formula  space group  theory  compression modulus [GPa]  measured
CSi7  P-43m  DFT (LDA)  114  -
NbIr2RuO8  Cmm2  SevenNet-l3i5 (machine-learned potential)  226  -
Ni3CoSi2  Pmc21  SevenNet-0 (machine-learned potential)  179  -
B1 gallium(III) nitride  -  rev-vdW-DF2  207  bulk modulus = 208 GPa (NaCl type, high-pressure phase, equation-of-state fit, high-pressure X-ray diffraction)
Zr2NO  R-3m  SevenNet-l3i5 (machine-learned potential)  226  -
LaSr  R-3m  AM05  22  -
Nb2TaP3  P2/m  PET-OMat-S (machine-learned potential)  163  -
W2Zn3Mg3N8  Pm  DFT-PBEsol  143  -
tin(IV) nitride (Sn3N4)  I-43d  DFT-PBEsol  76  Sn3N4 (γ, spinel, Fd-3m): bulk modulus = 149 GPa (equation of state)
h-BN-type magnesia  -  PET-MAD-S 1.6 (machine-learned potential)  135  MgO (cubic, Fm-3m): bulk modulus = 160 GPa
Al6CuPt2Ti3  Imm2  PET-OMAD-S (machine-learned potential)  128  -
Pb2SSe  C2/m  DFT-PBEsol  57  -